Computed values

We ran r²SCAN with spin–orbit coupling on CoP2 (space group P21/c) (remark: The undoped crystal's own electrons and holes change the coefficient by 10 μV/K or more up to 10¹⁹ per cm³ at 600 K and up to 10²⁰ at 900 K, and the second set's often at heavier doping and lower temperature too. Those values hang on the gap, and on giving electrons and holes the same relaxation time. r2SCAN usually makes a gap too narrow. HSE06 gives these bands a gap of 0.77 eV) and found that its undoped Seebeck coefficient at 300 K in the density-of-states scattering model is 897 μV K⁻¹, its undoped Seebeck coefficient at 600 K in the density-of-states scattering model is 423 μV K⁻¹ and its undoped Seebeck coefficient at 900 K in the density-of-states scattering model is 247 μV K⁻¹.